Simulation summary

Compound	Case	Theory	Remark	Result
gas-phase dissociation SiMe3(OMe) → SiMe3 + OCH3	-	CCSD(T)//ωB97X-D3(BJ)	not checked against measurements	bond dissociation energy at 0 K 5.11 eV
Ti(cyclo[CCHCHCHCH])(CH3)2Cp adsorbed on Si-terminated C54-TiSi2(111)	-	RPBE//rev-vdW-DF2	the same calculation in rev-vdW-DF2 missed its lab check	ΔE_f (vs. Ti(s), CH₄(g), H₂(g)) 14.01 eV
the gas-phase dissociative electron attachment e⁻ + Pb(OH)4 → Pb(OH)3⁻ + OH	-	ωB97M-V//ωB97X-D3(BJ)	not checked against measurements	0 K thermochemical threshold energy -1.19 eV
single gas-phase pair of neutral Ne and Cs atoms	lowest-energy electronic solution found, vs. two non-interacting atoms	scalar-relativistic LDA	not checked against measurements	V(r = 3.25 Å) -0.021 eV
Hf₀.₅Zr₀.₅O₂:Sc (Pca2₁, 6.25% cation-site substitution, 1.56% of O sites vacant for charge balance)	(001) film, biaxial strain ε = +3%, one quasi-random cation arrangement in a Hf₁₅Zr₁₅Sc₂O₆₃ cell	r2SCAN+rVV10	-	crystal density 7.632 g/cm3; ω_eff of the polar phonons 275 cm-1
bimolecular gas-phase exchange Al(CH₃)₂Cl + AlH(CH₃)₂ → AlH(CH₃)Cl + Al(CH₃)₃	-	PBE0-D3(BJ)//ωB97X-D3(BJ)	not checked against measurements	enthalpy change of the reaction at 298 K 4.9 kJ/mol
the reaction Rh(C2H4)2Cp(g) + AlCl3(g) + 2 H2(g) → RhAl(s) + CpH(g) + 2 C2H4(g) + 3 HCl(g)	-	RPBE//rev-vdW-DF2	this method missed its lab check, putting depositions too far uphill	electronic contribution to the reaction energy 0.76 eV; ΔG_rxn (200 °C, each gas at 1 bar) -0.76 eV; ΔG_rxn (300 °C, each gas at 1 bar) -1.07 eV; ΔG_rxn (400 °C, each gas at 1 bar) -1.37 eV
gas-phase diatomic VF dissociating to V + F	-	CCSD(T)//ωB97X-D3(BJ)	not checked against measurements; a ground state's spin is unsure	bond dissociation energy at 0 K 5.57 eV